{"formula": "PbCd2Se3", "sg": "C2/c, #15", "xc": "DFT (PBEsol)", "lowest optical phonon at the zone centre (negative if imaginary) [cm⁻¹]": 45.39}
{"formula": "Zn3SSeTe", "sg": "Imm2, #44", "case": "Cl substituting for Se, 1 out of 5", "xc": "DFT (r2SCAN)", "calculated widest gap near the Fermi level [eV]": 1.521, "calculated gap between filled and empty levels [eV]": 0.000}
{"formula": "TaRhP", "sg": "Pnma", "case": "S substituting for P, 1 in 8", "xc": "r2SCAN+SOC", "remark": "doubtful: it includes the strain energy of another functional's geometry", "substitution energy [eV]": 1.41}
{"formula": "WFe5Al4", "sg": "P4/mmm, #123", "case": "(101) surface, 5.6 Å thick film", "xc": "DFT (PBEsol)", "mean distance to the nearest neighbour [Å]": 2.423, "distance between the film's outermost nuclei [Å]": 5.105, "shortest distance between two atoms [Å]": 2.381}
{"formula": "Mg6MnGa2", "sg": "P-62m", "case": "(10-10) surface, 13.9 Å film", "xc": "DFT (PBEsol)", "remark": "not the ground state", "density of states within about 0.2 eV of the Fermi level [states/eV per atom]": 0.634, "largest spin moment on one atom [μB]": 3.412}
{"formula": "TiNbPdZn", "sg": "P4mm, #99", "case": "neutral Pd-on-Nb antisite defect, simulation box of 32 atoms", "xc": "DFT (r2SCAN)", "mean outward shift of the defect site's first shell of neighbours [Å]": -0.026, "largest shift of a host atom [Å]": 0.077}
{"formula": "CaRhSi", "sg": "P4/nmm", "case": "(100) surface, 4.1 Å film", "xc": "hybrid DFT (HSE06)", "calculated band gap [eV]": 0.00}
{"formula": "MgZn3O4", "sg": "I4/mmm", "case": "(100) surface, 8.5 Å film", "xc": "DFT (r2SCAN)", "surface energy [J/m²]": 0.90}
{"formula": "ordered WS1.75Te0.25", "sg": "Pm, #6", "case": "P substituting for S (site 7 of 7), 1 out of 28", "xc": "r2SCAN+D3(BJ)", "lattice constant a [Å]": 5.554, "lattice constant b [Å]": 3.215, "lattice constant c [Å]": 12.69, "mean distance from the doped site to its 3 nearest neighbours [Å]": 2.414, "change in volume per atom [%]": -0.374}
{"formula": "Mg2TiSiN4", "sg": "Pmn21", "case": "O substituting for N (site 1 of 3), 1 in 16", "xc": "SCAN", "net spin moment of the cell [μB]": 1, "largest spin moment on one atom [μB]": 0.803}
{"formula": "ordered Al0.8Ga0.2P0.6As0.4", "sg": "Cm, #8", "case": "neutral As vacancy (next to 3 Al and 1 Ga), simulation box of 30 atoms", "xc": "r2SCAN50", "remark": "doubtful", "calculated widest gap near the Fermi level [eV]": 2.404}
{"formula": "galena (PbS)", "sg": "Fm-3m, #225", "case": "neutral Cu interstitial, 32-atom simulation cell, Pb-rich chemical potentials", "xc": "DFT (r2SCAN)", "formation energy [eV]": 1.48}
{"formula": "ordered W0.4Mo0.6Se2", "sg": "Cm, #8", "xc": "HSE06+D3(BJ)", "remark": "doubtful: it includes the strain energy of another functional's geometry", "formation energy [eV per atom]": -0.69}
{"formula": "Mg3Au2In", "sg": "Pmc2_1, #26", "case": "(110) surface, 7.9 Å thick film", "xc": "hybrid DFT (HSE06)", "remark": "doubtful", "density of states within about 0.2 eV of the Fermi level [states/eV per atom]": 0.315}
{"formula": "NbMnFeAl", "sg": "F-43m", "xc": "DFT (PBEsol)", "elastic constant C12 [GPa]": 148.0, "elastic constant C44 [GPa]": 122.0, "largest spin moment on one atom [μB]": 0.675, "Poisson's ratio (Hill average)": 0.276, "longitudinal speed of sound in a polycrystal [km/s]": 6.998, "transverse speed of sound in a polycrystal [km/s]": 3.891}
{"formula": "Ge3C", "sg": "Imm2, #44", "xc": "DFT (PBEsol)", "formation energy [eV per atom]": 0.63}
{"formula": "Sr3V2O8", "sg": "R-3m, #166", "xc": "mBJ", "remark": "doubtful", "hole mass (harmonic mean over directions) [m_e]": 2.671}
{"formula": "Y2ScZr3N6", "sg": "C2/m, #12", "xc": "DFT (r2SCAN)", "lattice constant a [Å]": 5.701, "lattice constant b [Å]": 9.876, "lattice constant c [Å]": 5.737, "density [g/cm³]": 6.325, "mean distance to the nearest neighbour [Å]": 2.294, "β of the conventional cell [°]": 109.3}
{"formula": "Zn2PBr", "sg": "I-42d, #122", "case": "Si substituting for P, 1 out of 10", "xc": "r2SCAN+D3(BJ)", "net spin moment of the cell [μB]": 1, "largest spin moment on one atom [μB]": 0.163}
{"formula": "Ru7Co", "sg": "P-6m2, #187", "case": "(11-20) surface, 6.7 Å thick film", "xc": "N12", "net magnetic moment [μB per atom]": 0.15}
{"formula": "Hf5Zn", "sg": "P4/mmm", "xc": "r2SCAN+D3(BJ)", "calculated band gap [eV]": 0.00}
{"formula": "MoIr6Ga", "sg": "P4/mmm, #123", "xc": "DFT (r2SCAN)", "elastic constant C33 [GPa]": 527.8, "elastic constant C44 [GPa]": 234.6, "Poisson's ratio (Hill average)": 0.273, "longitudinal speed of sound in a polycrystal [km/s]": 5.413, "transverse speed of sound in a polycrystal [km/s]": 3.024, "elastic Debye temperature [K]": 413.0}
{"formula": "EuPtGe3", "sg": "I4mm, #107", "case": "(100) surface, 8.9 Å thick film", "xc": "optPBE-vdW", "work function [eV]": 4.30}
{"formula": "TiNb15", "sg": "Pm-3m, #221", "case": "neutral Nb vacancy (site 4 of 4), simulation box of 32 atoms", "xc": "rMS-RPBEl", "density of states within about 0.4 eV of the Fermi level [states/eV per atom]": 1.312}
{"formula": "IrRh2CoO8", "sg": "Cmmm, #65", "case": "neutral N interstitial, 24-atom supercell, referenced to the pure elements", "xc": "DFT (LDA)", "remark": "doubtful: it includes the strain energy of another functional's geometry", "formation energy [eV]": 2.83}
{"formula": "TiMo2RuN4", "sg": "P-3m1", "xc": "PET-MAD-S 1.6 (machine-learned potential)", "volume [Å³ per atom]": 9.8}
{"formula": "NaSrBi", "case": "(10-10) film, about 7 Å thick (on the ordered crystal's own axes), with Ba for the outermost Sr", "xc": "DFT (LDA)", "electron affinity [eV]": 2.71}
{"formula": "CoSbP", "sg": "P2_1/c, #14", "xc": "sX-LDA", "calculated band gap [eV]": 0.00}
{"formula": "Cu2GaFeS4", "sg": "C2, #5", "xc": "DFT (PBEsol)", "remark": "doubtful: it relaxed to a cell whose proportions differ from the given one's by over 8%", "net magnetic moment [μB per atom]": 0.52}
{"formula": "Sr6RhSb2", "case": "(10-10) film, about 8 Å thick (on the ordered crystal's own axes), with Ba for the outermost Sr", "xc": "HISS+SOC", "calculated band gap [eV]": 0.00}
{"formula": "HfIrCu4", "sg": "F-43m, #216", "case": "Ta substituting for Hf, 1 out of 4", "xc": "r2SCAN+SOC", "density of states within about 0.4 eV of the Fermi level [states/eV per atom]": 0.547}
{"formula": "V4Mo5", "sg": "C2/m, #12", "xc": "HISS", "density of states within about 0.4 eV of the Fermi level [states/eV per atom]": 0.572}